crystal & space group & method & result \\
\hline
Li2HgCl3I & P1 & DD-r²SCANH & calculated direct gap Eg,dir 4.997 eV \\
hafnium tantalum tungsten carbide (HfTa2W3C6) & P4mm & GGA-PBEsol & bulk modulus K 349 GPa \\